Q: What does DFT-HSE06 give for the (100) surface of SrTcO3 (space group No. 12) (18.2 Å thick film)?
A: The mean distance to the nearest neighbour is 1.990 Å, the distance between the film's outermost nuclei is 15.95 Å and the shortest distance between two atoms is 1.797 Å.

Task: estimate the DFT-HSE06 result for the H_{i}⁰ defect in Y2Rh5P2 (space group No. 123) (calculated in a cell of 36 atoms).
Answer: density of states within about 0.4 eV of the Fermi level 0.298 states/eV per atom

Task: estimate the HISS result for the Vac_{Sc}⁰ defect (site 3 of 3) in Mg2Sc3GaO8 (space group No. 8) (calculated in a cell of 28 atoms).
Answer: theoretical widest gap near the Fermi level 2.313 eV, theoretical gap between filled and empty levels 0.448 eV, net spin moment of the cell 3 μB and largest spin moment on one atom 0.710 μB

Task: estimate the DFT-HSE06 result for Cs2KLi3Se3O12 (space group No. 44) (remark: doubtful).
Answer: hole mass (harmonic mean over directions) 2.529 m_e

Q: What does DFT-HSE06 give for the (001) surface of Ba2HfS2Se2 (space group No. 139) (16.2 Å thick film)?
A: The electron affinity is 3.7 eV.

Task: estimate the DFT (LDA) result for a sheet of In4Se3S (space group P2/m) (1 layer) (remark: doubtful).
Answer: hole mass (harmonic mean over directions) 3.691 m_e

Task: estimate the HISS result for a neutral S vacancy in Y3AsS2 (space group Immm) (30-atom cell).
Answer: density of states within about 0.4 eV of the Fermi level 0.326 states/eV per atom

Q: What does DFT-PBEsol give for the (11-20) surface of InAlO3 (space group No. 161) (10.3 Å thick film)?
A: The surface energy is 1.4 J/m².

Task: estimate the DFT-HSE06 result for the (11-20) surface of LaAuZnAs2 (space group No. 156) (6.5 Å thick film).
Answer: theoretical smallest direct gap 1.204 eV

Q: What does DFT-r2SCAN give for the Nb_{Ta}⁰ defect in TaNb6In (space group No. 200) (32-site supercell, all Δμ = 0 relative to the elemental phases)?
A: The formation energy is 0.1 eV.

Task: estimate the DFT-r2SCAN result for a neutral Nb-on-Hf antisite in HfNbN2 (space group Pbcm) (32-atom cell, from the pure elements).
Answer: formation energy 1.2 eV

Task: estimate the SG4 result for the Vac_{In}⁰ defect (next to 3 Ag, 3 Au and 6 In) in Au3Ag7In2 (space group No. 156) (48-site supercell, all Δμ = 0 relative to the elemental phases) (remark: doubtful: it includes the strain energy of another functional's geometry).
Answer: formation energy 0.2 eV

Q: What does DFT-r2SCAN give for the Sn_{Bi}⁰ defect in La3Sn4Bi (space group No. 140) (calculated in a cell of 32 atoms)?
A: The mean outward shift of the defect site's first shell of neighbours is -0.026 Å and the largest shift of a host atom is 0.026 Å.

Task: estimate the DFT (LDA) result for the Na_{Sr} defect in Sr2AgAuO4 (space group No. 12) (sublattice concentration 1/6) (remark: doubtful: it includes the strain energy of another functional's geometry).
Answer: substitution energy 4.0 eV

Q: What does DFT-HSE06 give for the As_{N} defect (site 2 of 3) in Ba2VN3 (space group No. 64) (sublattice concentration 1/12)?
A: The substitution energy is 0.8 eV.

Q: What does DFT-PBEsol give for the Au_{i}⁰ defect in NiAu7 (space group No. 225) (calculated in a cell of 32 atoms) (remark: doubtful: the average over energy may be far from the value at the Fermi level itself, and can even change the other way)?
A: The density of states within about 0.4 eV of the Fermi level is 0.459 states/eV per atom.